Calculated properties

DFT (r2SCAN) predicts that CaAuIn (P-62m) has a mean Bader charge on calcium atoms of 1.40 e, a mean Bader charge on gold atoms of -1.42 e and a mean Bader charge on indium atoms of 0.01 e.
DFT (r2SCAN) gives monoclinic Mg3Rh4B2 (P2/m) a mean Bader charge on magnesium atoms of 1.58 e, a mean Bader charge on rhodium atoms of -1.19 e and a mean Bader charge on boron atoms of 0.00 e.
r2SCAN+rVV10 predicts that monoclinic K2CdBiH (P2_1/m) has a mean Bader charge on potassium atoms of 0.76 e, a mean Bader charge on cadmium atoms of 0.23 e, a mean Bader charge on bismuth atoms of -1.16 e and a mean Bader charge on hydrogen atoms of -0.58 e.
DFT (r2SCAN) gives Rh2PdGa2 (P4/mbm) a mean Bader charge on rhodium atoms of -0.51 e, a mean Bader charge on palladium atoms of -0.19 e and a mean Bader charge on gallium atoms of 0.60 e.
DFT (r2SCAN) gives Sr2RhPt3Ge4 (P-4m2) a mean Bader charge on strontium atoms of 1.42 e, a mean Bader charge on rhodium atoms of -0.49 e, a mean Bader charge on platinum atoms of -1.14 e and a mean Bader charge on germanium atoms of 0.27 e.
DFT (r2SCAN) predicts that Rh5Cu2SiB2 (P4/mbm) has a mean Bader charge on rhodium atoms of -0.36 e, a mean Bader charge on copper atoms of 0.38 e, a mean Bader charge on silicon atoms of 0.82 e and a mean Bader charge on boron atoms of 0.10 e.
DFT (r2SCAN) gives Sc2Pd3Si4 (Cmce) a mean Bader charge on scandium atoms of 1.55 e, a mean Bader charge on palladium atoms of -1.02 e and a mean Bader charge on silicon atoms of -0.01 e.
DFT (r2SCAN) gives tetragonal YbRuIrSi2 (I-4m2) a mean Bader charge on ytterbium atoms of 1.55 e, a mean Bader charge on ruthenium atoms of -0.95 e, a mean Bader charge on iridium atoms of -1.84 e and a mean Bader charge on silicon atoms of 0.62 e.
r2SCAN+U gives triclinic FeSb4O12 (P1) a mean Bader charge on iron atoms of 1.91 e, a mean Bader charge on antimony atoms of 3.14 e and a mean Bader charge on oxygen atoms of -1.20 e.
DFT (r2SCAN) gives Ti2VZnN (P4/mmm) a mean Bader charge on titanium atoms of 1.29 e, a mean Bader charge on vanadium atoms of 0.78 e, a mean Bader charge on zinc atoms of -1.33 e and a mean Bader charge on nitrogen atoms of -2.03 e.
r2SCAN+rVV10 predicts that rhombohedral Pb3I4Br2 (R-3m) has a mean Bader charge on lead atoms of 1.06 e, a mean Bader charge on iodine atoms of -0.49 e and a mean Bader charge on bromine atoms of -0.61 e.
DFT (r2SCAN) gives Ca2Ru2Zn15 (R-3m) a mean Bader charge on calcium atoms of 1.38 e, a mean Bader charge on ruthenium atoms of -0.51 e and a mean Bader charge on zinc atoms of -0.12 e.
r2SCAN+rVV10 predicts that triclinic C9H16ClCuNO8 (P-1) has a mean Bader charge on nitrogen atoms of -1.32 e, a mean Bader charge on hydrogen atoms of 0.38 e, a mean Bader charge on copper atoms of 1.27 e, a mean Bader charge on carbon atoms of 0.53 e, a mean Bader charge on oxygen atoms of -1.25 e and a mean Bader charge on chlorine atoms of -0.76 e.
DFT (r2SCAN) predicts that Np3As4 (I-43d) has a mean Bader charge on neptunium atoms of 1.57 e and a mean Bader charge on arsenic atoms of -1.18 e.
DFT (r2SCAN) gives hexagonal LaAuSn (P6_3mc) a mean Bader charge on lanthanum atoms of 1.57 e, a mean Bader charge on gold atoms of -1.20 e and a mean Bader charge on tin atoms of -0.37 e.
DFT (r2SCAN) gives Ba2Pt4Sn3As (P-4m2) a mean Bader charge on barium atoms of 1.32 e, a mean Bader charge on platinum atoms of -1.04 e, a mean Bader charge on tin atoms of 0.56 e and a mean Bader charge on arsenic atoms of -0.15 e.
DFT (r2SCAN) predicts that tetragonal La2Sc2Si2O (I4/mmm) has a mean Bader charge on lanthanum atoms of 1.28 e, a mean Bader charge on scandium atoms of 1.58 e, a mean Bader charge on silicon atoms of -2.12 e and a mean Bader charge on oxygen atoms of -1.48 e.
r2SCAN+U gives Cs2NaNiF6 (C2/m) a mean Bader charge on cesium atoms of 0.92 e, a mean Bader charge on sodium atoms of 0.90 e, a mean Bader charge on nickel atoms of 1.73 e and a mean Bader charge on fluorine atoms of -0.75 e.
r2SCAN+rVV10 gives RbPu3I8 (R-3m) a mean Bader charge on rubidium atoms of 0.79 e, a mean Bader charge on plutonium atoms of 1.56 e and a mean Bader charge on iodine atoms of -0.69 e.
r2SCAN+rVV10 gives monoclinic Tl2CrNp2S6 (C2/m) a mean Bader charge on thallium atoms of 0.63 e, a mean Bader charge on chromium atoms of 1.40 e, a mean Bader charge on neptunium atoms of 1.95 e and a mean Bader charge on sulfur atoms of -1.09 e.
r2SCAN+rVV10 predicts that trigonal C4H8F4MoN2O4Zn (P3_121) has a mean Bader charge on fluorine atoms of -0.73 e.
DFT (r2SCAN) predicts that TiTaMnRu (P4mm) has a mean Bader charge on titanium atoms of 1.35 e, a mean Bader charge on tantalum atoms of 0.93 e, a mean Bader charge on manganese atoms of -0.86 e and a mean Bader charge on ruthenium atoms of -1.42 e.
DFT (r2SCAN) gives CsNa2Be6(BO3)5 (C2) a mean Bader charge on cesium atoms of 0.91 e, a mean Bader charge on sodium atoms of 0.89 e, a mean Bader charge on beryllium atoms of 1.76 e, a mean Bader charge on boron atoms of 2.42 e and a mean Bader charge on oxygen atoms of -1.69 e.
DFT (r2SCAN) gives hexagonal beryllium (P6_3/mmc) a mean Bader charge on beryllium atoms of 1.27 e.
DFT (r2SCAN) gives hexagonal Cs2NaC6N9 (P6_3/m) a mean Bader charge on cesium atoms of 0.91 e, a mean Bader charge on sodium atoms of 0.89 e, a mean Bader charge on carbon atoms of 1.74 e and a mean Bader charge on nitrogen atoms of -1.46 e.
DFT (r2SCAN) gives rhombohedral Ba2Mg16Al (R3m) a mean Bader charge on barium atoms of 1.05 e and a mean Bader charge on aluminum atoms of -2.18 e.
r2SCAN+rVV10 gives trigonal Hf(HPO3)2 (P-3m1) a mean Bader charge on hafnium atoms of 2.87 e, a mean Bader charge on hydrogen atoms of -0.57 e, a mean Bader charge on phosphorus atoms of 3.70 e and a mean Bader charge on oxygen atoms of -1.52 e.
DFT (r2SCAN) predicts that YAsO (Imm2) has a mean Bader charge on yttrium atoms of 2.12 e, a mean Bader charge on arsenic atoms of -0.68 e and a mean Bader charge on oxygen atoms of -1.44 e.
r2SCAN+rVV10 gives monoclinic Cs2Si2S5 (C2/c) a mean Bader charge on cesium atoms of 0.84 e, a mean Bader charge on silicon atoms of 2.69 e and a mean Bader charge on sulfur atoms of -1.41 e.
DFT (r2SCAN) gives tetragonal Ag9Zn2Sn (P4/mmm) a mean Bader charge on silver atoms of -0.10 e, a mean Bader charge on zinc atoms of 0.33 e and a mean Bader charge on tin atoms of 0.26 e.
DFT (r2SCAN) predicts that tetragonal YPd8Cu4 (I4/mmm) has a mean Bader charge on yttrium atoms of 1.88 e, a mean Bader charge on palladium atoms of -0.31 e and a mean Bader charge on copper atoms of 0.15 e.
DFT (r2SCAN) predicts that tetragonal ScZr2Ir3 (P4/mmm) has a mean Bader charge on scandium atoms of 1.63 e, a mean Bader charge on zirconium atoms of 1.74 e and a mean Bader charge on iridium atoms of -1.70 e.